First-principles data

- a-In–Ga–Zn–O with cation ratio In:Ga:Zn = 10:1:1, O atom (bonded to 3 In; 3.95 Å from the defect) at interstitial H (charge +1; as a hydroxyl; nearest metals In at 2.6 Å, In at 2.7 Å, In at 2.8 Å, Ga at 3.0 Å and In at 3.2 Å): LAK on r²SCAN geometries (remark: such values missed their lab check; a learned potential made the glass) ¹⁷O QCC (C_Q) 5.29 MHz
- amorphous In-Ga-Zn oxide (In:Ga:Zn = 1:1:4), O atom (bonded to 1 In and 3 Zn; 3.13 Å from the defect) at an O vacancy holding one H (charge -1; as H on metal; the missing O was bonded to 1 In and 3 Zn; nearest metals Ga at 1.5 Å, In at 1.8 Å, Zn at 2.5 Å, Zn at 2.6 Å and Zn at 3.3 Å): r2SCAN (remark: such values missed their lab check; a learned potential made the glass; metals trap two of the electrons, and in HSE06 such forms are almost never as stable as charge +1) ¹⁷O QCC (C_Q) 2.65 MHz, EFG asymmetry parameter η 0.57